{"formula": "Ba2MnReO6", "sg": "Fm-3m", "measured": "a = 8.166 Å (ordered perovskite, neutron powder diffraction)", "xc": "PBE+U", "lattice constant a [Å]": 8.259}
{"formula": "Zr2Co6B", "sg": "Fm-3m", "xc": "DFT-PBEsol", "lattice constant a [Å]": 7.467, "volumetric mass density [g/cm3]": 8.725, "average nearest-neighbor distance ⟨d_NN⟩ [Å]": 2.105}